{"compound": "ordered InP0.5As0.5", "space_group": "Pm", "system": "(100)-plane biaxial strain: +1.5%", "method": "r2SCAN meta-GGA", "maximum first-shell P–neighbour separation r_max [Å]": 2.595, "ε_zz (z normal to the (100) plane) [%]": -1.083}
{"compound": "S6Si5", "space_group": "C2/m", "system": "-0.8% strain applied along the [100] axis", "method": "HSE06 hybrid DFT", "DOS near E_F (about ±0.4 eV) [states/eV per atom]": 0.235}